| Crystal | Space group | Case | Functional | Remark | Ionization energy [eV] | measured |
|---|---|---|---|---|---|---|
| wolframite InTaO4 | P2/c | (001) surface, 10.3 Å film | DFT (PBEsol) | - | 6.77 | - |
| MoN₂Zn | P6₃mc | (112̄0) facet, 4.3 Å film | SG4 | - | 4.56 | - |
| GeSiN2O | Cc | (010) surface, 8.5 Å film | DFT (PBEsol) | - | 6.64 | - |
| Br₆Mn₂Pb | - | Te on the Br site (next to 3 Mn) in a sheet, 1 in 18 | HSE06 hybrid DFT | - | 6.41 | - |
| BiBrSe | P6₃mc | two-dimensional crystal, 3 layers | r²SCAN-L | doubtful | 6.57 | - |
| AlAs₂Ga₅P₄ | Cm | (010) facet, 11.7 Å film | optB88-vdW | - | 5.36 | - |
| AlGa₂P₂Sb | Cm | (010) facet, 6.0 Å film | N12-SX | - | 5.50 | - |
| ClH₂LuO₂ | P2₁/m | (010) facet, 5.2 Å film | optB88-vdW | - | 7.38 | - |
| NaCuBrI | P3m1 | (11-20) surface, 8.7 Å film | HSE06 hybrid DFT | - | 5.69 | - |
| SeZn | R3m | (112̄0) facet, 8.0 Å film | DFT-LDA | - | 5.85 | SeZn (F-43m): ionisation energy 6.7 eV (sum of band gap and electron affinity) |
| Br₆Ga₂Ra | R3 | two-dimensional crystal, 4 layers | r²SCAN+D3(BJ) | doubtful | 7.02 | - |
| Pb4SnS5 | R-3m | (11-20) surface, 8.3 Å film | r2SCAN meta-GGA | - | 4.48 | - |
| MgAs2O6 | P-31m | (11-20) surface, 9.6 Å film | SCAN+rVV10 | - | 8.03 | - |
| CdHgS₃Zn | P2₁ | (100) facet, 18.1 Å film | DFT-LDA | - | 5.87 | - |
| ordered AlP₀.₈As₀.₂ | Cm | (010) facet, 7.8 Å film | DFT-LDA | - | 5.84 | - |
| BaClNSr | R3m | (112̄0) facet, 7.9 Å film | r²SCAN+D4+SOC | - | 2.29 | - |
| F₂O₂W | - | Nb on the W site in a sheet, 25% Nb | HSE06 hybrid DFT | - | 10.04 | - |
| MgSSe₃Zn₃ | P3m1 | (112̄0) facet, 9.9 Å film | DFT (PBEsol) | - | 5.90 | - |
| KCaBrI2 | P21/m | (010) surface, 9.1 Å film | HSE03 | - | 6.63 | - |
| Mg₂Pb₂Se₃Te | P1 | (010) facet, 4.2 Å film | HSE06 hybrid DFT | - | 5.61 | - |
| AlAsInSb | Pmn2₁ | (110) facet, 15.0 Å film | DFT-LDA | - | 5.01 | - |
| AsP | R3̄m | two-dimensional crystal, 2 layers | PBEsol+D3 | - | 5.51 | - |
| Bi2InO4F | C2/m | (010) surface, 5.1 Å film | r²SCAN+D3(BJ) | - | 5.53 | - |
| Ba₄Br₅Sb | C2/m | (010) facet, 7.4 Å film | r2SCAN meta-GGA | - | 3.13 | - |